DFT results

Within r²SCAN, Tl2GeO3 (Cmc21) is found to have a modulus of rigidity (G) of 14 GPa and a Young's modulus of 33 GPa.
The (0001) facet of rhombohedral Ti7Al6 (R-3m) was studied in r²SCAN, where its E_surf equals 1.78 J/m^2.
Within r²SCAN+U, Sr2MnMoO6 (P21/c) is found to have a modulus of rigidity (G) of 63 GPa and a Young's modulus of 164 GPa.
Within r²SCAN+rVV10, rhombohedral Na6GaGe2 (R-3m) is found to have a formation energy from the elements of -0.14 eV/atom.